NbS₂ (niobium(IV) sulfide) (R-3m, rhombohedral), at a pressure of 0.5 GPa by HSE06+D3(BJ) => atomic volume 18.2 Å3/atom
TiP-type molybdenum monocarbide, at a pressure of 8 GPa by HSE06 => lowest zone-center optical phonon frequency (negative if imaginary) 160.9 cm-1
Cr1 Mn2 Ta2 V1 (C2/m, monoclinic) by BLYP => net magnetization 0.27 μB per atom
ordered FrNa₃Te₁.₅Se₀.₅ (Fmm2, orthorhombic) by PBEsol => S-wave velocity of the polycrystalline material 1.245 km s⁻¹, Debye characteristic temperature from elastic data 124.5 K